First-principles data

| crystal | space group | method | long-wavelength index of refraction (isotropic average) | optical anisotropy Δn (n$_{e}$ − n$_{o}$) |
|---|---|---|---|---|
| ScIn$_{2}$GaO$_{6}$ | P-6m2, no. 187 | DFT-PBEsol | 2.162 | -0.009 |